{"formula": "clean Si0.5Ge0.5(001)-(2×1) strained to Si (−2.0%)", "case": "reaction PH3(g) → PH2* + H* (dissociative adsorption) at the two atoms of one dimer (bare Ge and bare Ge), A = 2.36 nm² per surface cell", "xc": "r²SCAN+rVV10", "remark": "one random arrangement of the alloy; the adsorbed state is at another site", "zero-point correction to the activation barrier (from the adsorbed state) [eV]": -0.11, "zero-point correction to the adsorption energy before reaction [eV]": 0.09}